{"formula": "otherwise H-covered Si(001)-(2×1) with SB steps (rebonded)", "case": "reaction AsH2C(CH3)3(g) → AsHC(CH3)3* + H* (dissociative adsorption) at two neighbouring rebonded atoms at a step's foot (bare Si and bare Si), in-plane supercell area 4.73 nm²", "xc": "r2SCAN+rVV10", "As-Si distance at the transition state (a bond that the reaction forms) [Å]": 2.36, "H-Si distance at the transition state (a bond that the reaction forms) [Å]": 2.24, "As-H distance at the transition state (a bond that the reaction breaks) [Å]": 1.59, "lower bound on the transition state's imaginary frequency [cm-1]": 95}
{"formula": "clean Ge(001)-2×1", "case": "reaction AsH3(g) → AsH2* + H* (dissociative adsorption; AsH2 goes to the Si atom and H to the Ge atom) at the two atoms of one dimer (bare Ge and bare Si), 2.56 nm² cell", "xc": "r2SCAN+rVV10", "As-Si distance at the transition state (a bond that the reaction forms) [Å]": 2.39, "H-Ge distance at the transition state (a bond that the reaction forms) [Å]": 2.06, "As-H distance at the transition state (a bond that the reaction breaks) [Å]": 1.68, "lower bound on the transition state's imaginary frequency [cm-1]": 830}